We ran rev-vdW-DF2 on SiH$_3$SiH$_2$SiH$_2$* on Si-terminated Mo$_3$Si(110) precovered by PF$_3$* at 3.7 nm⁻² (1.35 nm² cell) and found that its minimum bond length from adsorbed-species silicon to surface molybdenum is 2.56 angstrom, its minimum Si-Si bond length between adsorbate and surface is 2.52 angstrom, its minimum bond length from adsorbed-species hydrogen to surface molybdenum is 1.76 angstrom, its length of the longest Si-H bond within the adsorbed species is 1.84 angstrom and its longest Si-Si bond length in the adsorbate is 2.46 angstrom.
When SiH$_3$* on Br-precovered Mo(321), 7.2 Br nm⁻² (1.11 nm² cell) is calculated with rev-vdW-DF2 (remark: an adsorbed state may be short-lived), the minimum bond length from adsorbed-species silicon to surface molybdenum is 2.55 angstrom, the minimum bond length from adsorbed-species hydrogen to surface molybdenum is 1.84 angstrom and the length of the longest Si-H bond within the adsorbed species is 1.73 angstrom.